First-principles data

According to r2SCAN+SOC, AlAuS₂ [P4₂/m] has a computed Eg of 3.39 eV.